Simulation summary

* the gas-phase dissociative ionization e⁻ + GaH(OEt) → GaH + OEt⁺ (rearranged) + 2 e⁻: PBE0-D3(BJ)//ωB97X-D3(BJ) (remark: not checked against measurements) thermochemical threshold E_th(0 K) 8.64 eV
* electron-induced ion-pair dissociation of gaseous Co(SiCl3)(CO)2 into CO⁺ and Co(SiCl3)(CO)⁻: r2SCAN-D4//ωB97X-D3(BJ) (remark: not checked against measurements; a ground state's spin is unsure) thermochemical threshold E_th(0 K) 12.80 eV
* gas-phase ion-pair formation e⁻ + PtMe3(OH) → PtMe3⁺ + OH⁻ + e⁻: B2GP-PLYP-D3(BJ)//ωB97X-D3(BJ) (remark: not checked against measurements) thermochemical threshold E_th(0 K) 7.83 eV
* gas-phase reaction e + RuH2Cl2 → RuH2Cl⁺ + Cl + 2e with rearrangement of the fragment ion: r2SCAN-D4//ωB97X-D3(BJ) (remark: not checked against measurements; a ground state's spin is unsure) thermochemical threshold E_th(0 K) 12.33 eV
* Br⁻ production by DEA to gas-phase InH2Br with InH2 as the neutral fragment: ωB97M-V//ωB97X-D3(BJ) (remark: not checked against measurements) thermochemical threshold E_th(0 K) 0.39 eV
* gas-phase dissociative ionization e⁻ + CF3C≡CF → CF3⁺ + C2F + 2 e⁻, parent molecule: tetrafluoropropyne: ωB97M-V//ωB97X-D3(BJ) thermochemical threshold E_th(0 K) 14.28 eV
* gas-phase dissociative ionization e⁻ + nPr → C2H5⁺ + CH2 + 2 e⁻, parent molecule: propyl radical: B2GP-PLYP-D3(BJ)//ωB97X-D3(BJ) (remark: not checked against measurements) thermochemical threshold E_th(0 K) 12.20 eV
* dissociative electron attachment to gas-phase WH4 yielding WH3⁻ + H: ωB97M-V//ωB97X-D3(BJ) (remark: not checked against measurements) thermochemical threshold E_th(0 K) 2.08 eV
* gas-phase dissociative electron attachment e⁻ + SiH3(CH2Ph) → SiH3 + CH2Ph⁻: r2SCAN-D4//ωB97X-D3(BJ) (remark: not checked against measurements) thermochemical threshold E_th(0 K) 2.06 eV
* the gas-phase dissociative ionization e⁻ + RhCp(CO) → RhCp⁺ + CO + 2 e⁻: PBE0-D3(BJ)//ωB97X-D3(BJ) (remark: not checked against measurements; a ground state's spin is unsure) thermochemical threshold E_th(0 K) 8.56 eV
* the gas-phase dissociative ionization e⁻ + 2-C4F6 → CF3CC + CF3⁺ + 2 e⁻, parent molecule: hexafluoro-2-butyne: ωB97M-V//ωB97X-D3(BJ) thermochemical threshold E_th(0 K) 14.42 eV
* the gas-phase dissociative ionization e⁻ + GaH(PH3) → GaH + PH3⁺ + 2 e⁻: r2SCAN-D4//ωB97X-D3(BJ) (remark: not checked against measurements) thermochemical threshold E_th(0 K) 10.00 eV
* the gas-phase dissociative ionization e⁻ + GeMe2Br2 → GeMe2Br⁺ + Br + 2 e⁻: r2SCAN-D4//ωB97X-D3(BJ) (remark: not checked against measurements) thermochemical threshold E_th(0 K) 10.54 eV
* the gas-phase ion-pair formation e⁻ + IrO2Br2 → IrOBr2⁺ + O⁻ + e⁻: CCSD(T)//ωB97X-D3(BJ) (remark: not checked against measurements; some of this molecule's thresholds have a large triples correction) thermochemical threshold E_th(0 K) 11.10 eV
* gas-phase ion-pair formation e⁻ + GeCl(OEt) → Ge(OEt)⁺ + Cl⁻ + e⁻: PBE0-D3(BJ)//ωB97X-D3(BJ) (remark: not checked against measurements) thermochemical threshold E_th(0 K) 7.20 eV
* gas-phase dissociative ionization e⁻ + SiH(OEt)2 → SiH(OEt) + OEt⁺ (rearranged) + 2 e⁻: ωB97M-V//ωB97X-D3(BJ) (remark: not checked against measurements) thermochemical threshold E_th(0 K) 9.38 eV
* the gas-phase dissociative ionization e⁻ + Ti(O)H → TiH⁺ + O + 2 e⁻: PBE0-D3(BJ)//ωB97X-D3(BJ) (remark: not checked against measurements) thermochemical threshold E_th(0 K) 13.45 eV
* EI fragmentation Ge(SH)2 + e⁻ → [SH]⁺ + Ge(SH) + 2e⁻ (gas phase): B2GP-PLYP-D3(BJ)//ωB97X-D3(BJ) (remark: not checked against measurements) thermochemical threshold E_th(0 K) 13.56 eV
* the gas-phase ion-pair formation e⁻ + SnCl2(CO) → SnCl(CO)⁺ + Cl⁻ + e⁻: ωB97M-V//ωB97X-D3(BJ) (remark: not checked against measurements) thermochemical threshold E_th(0 K) 7.20 eV
* dipolar dissociation (DD) channel e⁻ + CoOI2 → O⁻ + [CoI2]⁺ + e⁻ (gas phase): ωB97M-V//ωB97X-D3(BJ) (remark: not checked against measurements; a ground state's spin is unsure) thermochemical threshold E_th(0 K) 9.85 eV
* the gas-phase dissociative ionization e⁻ + SnF4(SMe2) → SnF4⁺ + Me2S + 2 e⁻: r2SCAN-D4//ωB97X-D3(BJ) (remark: not checked against measurements) thermochemical threshold E_th(0 K) 14.72 eV
* loss of neutral Al(O2CH) on electron ionization of gaseous Al(O2CH)2 to leave a rearranged O2CH⁺ cation and 2 free electrons: ωB97M-V//ωB97X-D3(BJ) (remark: not checked against measurements) thermochemical threshold E_th(0 K) 11.15 eV
* gas-phase dissociative electron attachment e⁻ + WCl5(NHMe2) → WCl4(NHMe2)⁻ + Cl: B2GP-PLYP-D3(BJ)//ωB97X-D3(BJ) (remark: not checked against measurements) thermochemical threshold E_th(0 K) 0.91 eV
* the gas-phase dissociative ionization e⁻ + WO2H → W(O)H + O⁺ + 2 e⁻: CCSD(T)//ωB97X-D3(BJ) (remark: not checked against measurements; a large triples correction) thermochemical threshold E_th(0 K) 20.88 eV